- Lu-doped InGaZnO4 (R3m, 25% of Ga sites substituted, 3.1×10²¹ cm⁻³), Ga/Zn layer-ordered crystal, periodic neutral dopants, pristine r2SCAN cell, no SOC: r²SCAN (remark: not checked against measurements) folding-corrected conduction band slope dE/dk relative to the undoped band's, at the energy one electron per dopant would fill up to 1.04, spectral weight of the unfolded conduction band at the hypothetical EF for n = N_dopant 91 %, site-projected CB weight on Lu (at the filling level for 1 electron/dopant) 1.9 %, pre-doping CB weight on the replaced atom at EF for 1 e⁻ per dopant 4.3 %
- In2O3 (Ia-3) doped with titanium to 9.5×10²⁰ cm⁻³ (3.12% of the indium sites), neutral dopants periodically arranged on sites of symmetry 2 with 6-fold oxygen coordination, undoped lattice constants from r2SCAN, SOC omitted: HSE06 on r2SCAN geometries (remark: not checked against measurements; another form is close in energy, and other methods may prefer it) band velocity renormalization v/v_undoped at the Fermi surface (corrected for Brillouin-zone folding) 0.98, unfolded spectral weight at the Fermi level 96 %, Ti contribution to the band at the Fermi level 0.9 %, site-projected band weight at the Fermi surface (replaced atom, before doping) 1.6 %
- In-doped SiGe (F-43m, 6.25% of Ge sites substituted, 1.5×10²¹ cm⁻³), chemically ordered alloy, periodic neutral impurities, r2SCAN lattice of the undoped host, spin-orbit coupling neglected: r²SCAN (remark: not checked against measurements) band velocity renormalization v/v_undoped at the Fermi surface (corrected for Brillouin-zone folding) 0.98, unfolded spectral weight at the Fermi level 70 %, In contribution to the band at the Fermi level 11 %, site-projected band weight at the Fermi surface (replaced atom, before doping) 3.7 %
- Se-doped InP (F-43m, 3.1×10²⁰ cm⁻³, 1.56% of P sites substituted), periodically arranged neutral impurities, cell dimensions from r2SCAN+rVV10 for the undoped crystal, no spin-orbit interaction: LAK on r2SCAN geometries (remark: not checked against measurements) band velocity renormalization v/v_undoped at the Fermi surface (corrected for Brillouin-zone folding) 0.98, unfolded spectral weight at the Fermi level 98 %, Se contribution to the band at the Fermi level 3.0 %, site-projected band weight at the Fermi surface (replaced atom, before doping) 0.6 %
- 3C polytype of SiC (F-43m) with tin substituting for 3.12% of the silicon at a dopant density of 1.5×10²¹ cm⁻³, periodic charge-neutral doping, pristine r2SCAN lattice constants, SOC not included: TASK on r2SCAN geometries (remark: not checked against measurements) folding-corrected conduction band slope dE/dk relative to the undoped band's, at the energy one electron per dopant would fill up to 0.99, spectral weight of the unfolded conduction band at the hypothetical EF for n = N_dopant 97 %, site-projected CB weight on Sn (at the filling level for 1 electron/dopant) 3.3 %, pre-doping CB weight on the replaced atom at EF for 1 e⁻ per dopant 2.3 %
- Mo-site-doped 2H-MoS2 (P63/mmc) with an atomic ratio Ta/(Mo + Ta) of 4.17% (7.7×10²⁰ cm⁻³), layered bulk crystal, periodic neutral dopants, pristine r2SCAN+rVV10 cell, no SOC: LAK on r2SCAN+rVV10 geometries (remark: not checked against measurements) band velocity renormalization v/v_undoped at the Fermi surface (corrected for Brillouin-zone folding) 0.95, unfolded spectral weight at the Fermi level 86 %, Ta contribution to the band at the Fermi level 4.8 %, site-projected band weight at the Fermi surface (replaced atom, before doping) 2.9 %
- GaN (P63mc) with Sn on 2.08% of the Ga sites (9.2×10²⁰ cm⁻³), periodic array of neutral dopants, at the undoped r2SCAN lattice, no spin-orbit coupling: TASK on r2SCAN geometries (remark: not checked against measurements) band velocity renormalization v/v_undoped at the Fermi surface (corrected for Brillouin-zone folding) 0.92, unfolded spectral weight at the Fermi level 74 %, Sn contribution to the band at the Fermi level 9.0 %, site-projected band weight at the Fermi surface (replaced atom, before doping) 0.8 %
- hydrogen-doped β-Ga2O3 (C2/m) at a doping level of 6.3×10²⁰ cm⁻³ (1.11% of the oxygen sites), neutral dopants periodically arranged on Cs sites adjoining 3 Ga (including 1 tetrahedral), undoped lattice constants from r2SCAN, SOC omitted: r²SCAN (remark: not checked against measurements; another form is close in energy, and other methods may prefer it) band velocity renormalization v/v_undoped at the Fermi surface (corrected for Brillouin-zone folding) 0.96, unfolded spectral weight at the Fermi level 94 %, H contribution to the band at the Fermi level 0.4 %, site-projected band weight at the Fermi surface (replaced atom, before doping) 0.6 %
- Ti-doped InGaZnO4 (R3m, 25% of Zn sites substituted, 3.1×10²¹ cm⁻³), Ga/Zn layer-ordered crystal, periodic neutral dopants, pristine r2SCAN cell, no SOC: TASK on r2SCAN geometries (remark: not checked against measurements; dopant states pin the Fermi level, so the carrier count is an estimate) folding-corrected conduction band slope dE/dk relative to the undoped band's, at the energy one electron per dopant would fill up to 0.97, spectral weight of the unfolded conduction band at the hypothetical EF for n = N_dopant 90 %, site-projected CB weight on Ti (at the filling level for 1 electron/dopant) 5.3 %, pre-doping CB weight on the replaced atom at EF for 1 e⁻ per dopant 1.9 %
- Bi-doped SiGe (F-43m, 8.7×10²⁰ cm⁻³, 3.7% of Si sites substituted), chemically ordered alloy, periodic neutral impurities, r2SCAN lattice of the undoped host, spin-orbit coupling neglected: r²SCAN (remark: not checked against measurements) band velocity renormalization v/v_undoped at the Fermi surface (corrected for Brillouin-zone folding) 0.97, unfolded spectral weight at the Fermi level 94 %, Bi contribution to the band at the Fermi level 4.3 %, site-projected band weight at the Fermi surface (replaced atom, before doping) 1.7 %
- Se-doped InAs (F-43m, 5.6×10²⁰ cm⁻³, 3.12% of As sites substituted), periodically arranged neutral impurities, cell dimensions from r2SCAN+rVV10 for the undoped crystal, no spin-orbit interaction: TASK on r2SCAN geometries (remark: not checked against measurements) band velocity renormalization v/v_undoped at the Fermi surface (corrected for Brillouin-zone folding) 0.99, unfolded spectral weight at the Fermi level 96 %, Se contribution to the band at the Fermi level 1.9 %, site-projected band weight at the Fermi surface (replaced atom, before doping) 1.3 %
- Zr-doped SnO2 (P42/mnm, 4.17% of Sn sites substituted, 1.1×10²¹ cm⁻³), periodic charge-neutral doping, pristine r2SCAN lattice constants, SOC not included: TASK on r2SCAN geometries (remark: not checked against measurements) folding-corrected conduction band slope dE/dk relative to the undoped band's, at the energy one electron per dopant would fill up to 0.96, spectral weight of the unfolded conduction band at the hypothetical EF for n = N_dopant 95 %, site-projected CB weight on Zr (at the filling level for 1 electron/dopant) 0.4 %, pre-doping CB weight on the replaced atom at EF for 1 e⁻ per dopant 2.3 %
- S-doped SnO2 (P42/mnm, 2.08% of O sites substituted, 1.1×10²¹ cm⁻³), periodic array of neutral dopants, at the undoped r2SCAN lattice, site symmetry m, no spin-orbit coupling: HSE06 on r2SCAN geometries (remark: not checked against measurements; another form is close in energy, and other methods may prefer it) folding-corrected conduction band slope dE/dk relative to the undoped band's, at the energy one electron per dopant would fill up to 1, spectral weight of the unfolded conduction band at the hypothetical EF for n = N_dopant 96 %, site-projected CB weight on S (at the filling level for 1 electron/dopant) 1.6 %, pre-doping CB weight on the replaced atom at EF for 1 e⁻ per dopant 0.9 %
- InGaZnO4 (R3m) with Al on 25% of the In sites (3.1×10²¹ cm⁻³), crystal with Ga and Zn in separate layers, periodic array of neutral dopants, at the undoped r2SCAN lattice, no spin-orbit coupling: r²SCAN (remark: not checked against measurements) folding-corrected conduction band slope dE/dk relative to the undoped band's, at the energy one electron per dopant would fill up to 0.96, spectral weight of the unfolded conduction band at the hypothetical EF for n = N_dopant 95 %, site-projected CB weight on Al (at the filling level for 1 electron/dopant) 1.2 %, pre-doping CB weight on the replaced atom at EF for 1 e⁻ per dopant 6.0 %
- P-doped 3C-SiC (F-43m, 4.5×10²⁰ cm⁻³, 0.926% of Si sites substituted), periodic charge-neutral doping, pristine r2SCAN lattice constants, SOC not included: TASK on r2SCAN geometries (remark: not checked against measurements) band velocity renormalization v/v_undoped at the Fermi surface (corrected for Brillouin-zone folding) 1, unfolded spectral weight at the Fermi level 98 %, P contribution to the band at the Fermi level 1.9 %, site-projected band weight at the Fermi surface (replaced atom, before doping) 0.6 %
- β-Ga2O3 (C2/m) with I on 2.78% of the O sites (1.6×10²¹ cm⁻³), periodic array of neutral dopants, site beside 3 Ga (1 of them tetrahedral), at the undoped r2SCAN lattice, no spin-orbit coupling: LAK on r2SCAN geometries (remark: not checked against measurements; forms that distort the whole host were lower) band velocity renormalization v/v_undoped at the Fermi surface (corrected for Brillouin-zone folding) 1, unfolded spectral weight at the Fermi level 88 %, I contribution to the band at the Fermi level 1.8 %, site-projected band weight at the Fermi surface (replaced atom, before doping) 1.4 %
- Tl-doped InAs (F-43m, 6.25% of In sites substituted, 1.1×10²¹ cm⁻³), periodically arranged neutral impurities, cell dimensions from r2SCAN+rVV10 for the undoped crystal, no spin-orbit interaction: LAK on r2SCAN geometries (remark: not checked against measurements) folding-corrected conduction band slope dE/dk relative to the undoped band's, at the energy one electron per dopant would fill up to 0.99, spectral weight of the unfolded conduction band at the hypothetical EF for n = N_dopant 81 %, site-projected CB weight on Tl (at the filling level for 1 electron/dopant) 13 %, pre-doping CB weight on the replaced atom at EF for 1 e⁻ per dopant 3.3 %
- beta-Ga2O3 (C2/m) containing 3.2×10²¹ hafnium atoms per cubic centimeter in place of 8.33% of its gallium atoms, neutral dopants periodically arranged on sites with 6-fold oxygen coordination, undoped lattice constants from r2SCAN, SOC omitted: HSE06 on r2SCAN geometries (remark: not checked against measurements) band velocity renormalization v/v_undoped at the Fermi surface (corrected for Brillouin-zone folding) 0.99, unfolded spectral weight at the Fermi level 92 %, Hf contribution to the band at the Fermi level 4.4 %, site-projected band weight at the Fermi surface (replaced atom, before doping) 4.1 %
- Cd-doped InP (F-43m, 7.3×10²⁰ cm⁻³, 3.7% of In sites substituted), periodically arranged neutral impurities, cell dimensions from r2SCAN+rVV10 for the undoped crystal, no spin-orbit interaction: r²SCAN (remark: not checked against measurements) band velocity renormalization v/v_undoped at the Fermi surface (corrected for Brillouin-zone folding) 0.98, unfolded spectral weight at the Fermi level 92 %, Cd contribution to the band at the Fermi level 3.4 %, site-projected band weight at the Fermi surface (replaced atom, before doping) 1.0 %
- Sb-doped SiGe (F-43m, 7.3×10²⁰ cm⁻³, 3.12% of Si sites substituted), chemically ordered alloy, periodic neutral impurities, r2SCAN lattice of the undoped host, spin-orbit coupling neglected: HSE06 on r2SCAN geometries (remark: not checked against measurements) band velocity renormalization v/v_undoped at the Fermi surface (corrected for Brillouin-zone folding) 0.99, unfolded spectral weight at the Fermi level 91 %, Sb contribution to the band at the Fermi level 5.7 %, site-projected band weight at the Fermi surface (replaced atom, before doping) 1.5 %
- Si3Ge (P-4m2) with Te on 12.5% of the Ge sites (1.5×10²¹ cm⁻³), ordered alloy, periodic array of neutral dopants, at the undoped r2SCAN lattice, no spin-orbit coupling: r²SCAN (remark: not checked against measurements) band velocity renormalization v/v_undoped at the Fermi surface (corrected for Brillouin-zone folding) 0.93, unfolded spectral weight at the Fermi level 73 %, Te contribution to the band at the Fermi level 14 %, site-projected band weight at the Fermi surface (replaced atom, before doping) 4.3 %
- 4H-SiC:As (P63mc, [As] = 1.0×10²¹ cm⁻³, 2.08% of C sites), charge-neutral periodic doping, hexagonal site bonded to 4 silicon atoms, cell fixed to the undoped r2SCAN lattice, dopant site symmetry 3m, no spin-orbit interaction: LAK on r2SCAN geometries (remark: not checked against measurements; another form is close in energy, and other methods may prefer it) band velocity renormalization v/v_undoped at the Fermi surface (corrected for Brillouin-zone folding) 0.97, unfolded spectral weight at the Fermi level 95 %, As contribution to the band at the Fermi level 2.4 %, site-projected band weight at the Fermi surface (replaced atom, before doping) 0.4 %
- 2H-MoSe2 (P63/mmc) with Ta on 3.12% of the Mo sites (5.0×10²⁰ cm⁻³), bulk layered crystal, periodic array of neutral dopants, at the undoped r2SCAN+rVV10 lattice, no spin-orbit coupling: LAK on r2SCAN+rVV10 geometries (remark: not checked against measurements) band velocity renormalization v/v_undoped at the Fermi surface (corrected for Brillouin-zone folding) 0.96, unfolded spectral weight at the Fermi level 76 %, Ta contribution to the band at the Fermi level 5.1 %, site-projected band weight at the Fermi surface (replaced atom, before doping) 2.2 %
- InGaZnO4 (R3m) with Sb on 11.1% of the Ga sites (1.4×10²¹ cm⁻³), crystal with Ga and Zn in separate layers, periodic array of neutral dopants, at the undoped r2SCAN lattice, no spin-orbit coupling: HSE06 on r2SCAN geometries (remark: not checked against measurements) folding-corrected conduction band slope dE/dk relative to the undoped band's, at the energy one electron per dopant would fill up to 0.92, spectral weight of the unfolded conduction band at the hypothetical EF for n = N_dopant 74 %, site-projected CB weight on Sb (at the filling level for 1 electron/dopant) 5.3 %, pre-doping CB weight on the replaced atom at EF for 1 e⁻ per dopant 1.8 %